{"compound": "C₂MgMnO₆", "space_group": "R-3", "system": "F-on-O substitution, sublattice concentration 1/18", "method": "PBEsol+DMFT", "highest long-lived on-site d-electron moment in the paramagnetic (PM) phase [μB]": 4.875, "highest instantaneous on-site magnetic moment of the d electrons [μB]": 4.888}
{"compound": "Lu₂MoO₆", "space_group": "I-42m", "system": "Zr-on-Lu substitution, sublattice concentration 1/8", "method": "N12", "computed maximum gap around the Fermi energy [eV]": 3.196, "computed HOMO-LUMO energy gap ΔEHL [eV]": 0.017}
{"compound": "LaPSe", "space_group": "Pnma", "system": "neutral P vacancy, simulation box of 24 atoms", "method": "GGA-PBEsol", "remark": "doubtful: the moment doesn't fit the electron count, so bands are partly filled on this k-mesh", "computed HOMO-LUMO energy gap ΔEHL [eV]": 0.000}
{"compound": "Al5PSb4", "space_group": "R3m", "method": "PET-OMAD-S+D3(BJ) (machine-learned potential)", "mean atomic volume [Å³/atom]": 26.4}
{"compound": "Cu3Au-type Cu₃Pd", "system": "As-on-Cu substitution, 16.7% As doping", "method": "r²SCAN", "average bond length at the dopant site (12 nearest neighbors) [angstrom]": 2.635, "relative change in mean atomic volume [%]": 4.431}
{"compound": "double perovskite Ca₂CoO₆Te", "method": "r²SCAN", "remark": "doubtful: the cell isn't fully relaxed", "mean atomic volume [Å³/atom]": 11.7}
{"compound": "Sc2PdAg", "space_group": "Fm-3m", "system": "neutral Sc-on-Pd antisite, 32-atom cell", "method": "r²SCAN", "average nearest-neighbor outward relaxation at the defect site [angstrom]": 0.131, "largest host-atom relaxation distance [angstrom]": 0.170}
{"compound": "HfIn₂Se₃", "space_group": "P2₁/m", "system": "two-dimensional crystal, 2L", "method": "rVV10", "reciprocal of the direction-averaged inverse hole effective mass [m_e]": 0.496}
{"compound": "Mg4Ir2GeSi", "space_group": "P-6m2", "method": "HSE06", "electronic density of states near the Fermi level (within about 0.4 eV) [states/eV per atom]": 0.203}
{"compound": "Pb4SnS3Se2", "space_group": "Cm", "system": "(010) surface, 6.3 Å film", "method": "r²SCAN", "ionization potential (IP) [eV]": 4.50}
{"compound": "AlAs₄In₃", "space_group": "R3m", "system": "neutral As vacancy (site 6 of 8), simulation box of 48 atoms", "method": "GGA-PBEsol", "remark": "doubtful: it relaxed to a cell whose proportions differ from the given one's by over 8%", "computed HOMO-LUMO energy gap ΔEHL [eV]": 0.000}
{"compound": "Ru₂Si", "space_group": "Pnma", "system": "Ni-on-Si substitution, sublattice concentration 1/8", "method": "GGA-PBEsol", "substitution energy [eV]": 2.18}